DFT results

* Si, pair made of Cr at an interstitial site and substitutional C, charge 0, Cs symmetry, atom: the defect's C, with 3 Si and 1 Cr as neighbours: r2SCAN meta-GGA (remark: further local modes may be missing) maximum eigenvalue of the atom's 3×3 on-site Hessian block (all other atoms frozen) 20.3 eV/Å², self-force constant along the middle principal axis with the rest of the lattice frozen 14.8 eV/Å², minimum principal value of the onsite force-constant tensor Φ$_{ii}$ (all other atoms clamped) 6.54 eV/Å²
* CuAu-type InGaAs$_{2}$, pair made of H at an interstitial site and Si substituting for Ga, In and Ga in alternate (001) planes (the real alloy is mostly random), charge 0, Cs symmetry, atom: the defect's Si, with 1 H and 4 As as neighbours: r2SCAN meta-GGA maximum eigenvalue of the atom's 3×3 on-site Hessian block (all other atoms frozen) 14.4 eV/Å², self-force constant along the middle principal axis with the rest of the lattice frozen 12.8 eV/Å², minimum principal value of the onsite force-constant tensor Φ$_{ii}$ (all other atoms clamped) 12.3 eV/Å²
* alpha-quartz SiO$_{2}$, pair made of Zr substituting for Si and N substituting for O, charge +2, C1 symmetry, atom: the defect's N, with 1 O, 1 Si and 1 Zr as neighbours: r2SCAN meta-GGA maximum eigenvalue of the atom's 3×3 on-site Hessian block (all other atoms frozen) 55.6 eV/Å², self-force constant along the middle principal axis with the rest of the lattice frozen 19.8 eV/Å², minimum principal value of the onsite force-constant tensor Φ$_{ii}$ (all other atoms clamped) 6.17 eV/Å²
* sinoite (Si$_{2}$N$_{2}$O), F substituting for O, charge -1, C1 symmetry, atom: the defect's F, with 1 Si as neighbours: r2SCAN meta-GGA maximum eigenvalue of the atom's 3×3 on-site Hessian block (all other atoms frozen) 14.7 eV/Å², self-force constant along the middle principal axis with the rest of the lattice frozen 5.52 eV/Å², minimum principal value of the onsite force-constant tensor Φ$_{ii}$ (all other atoms clamped) 3.02 eV/Å²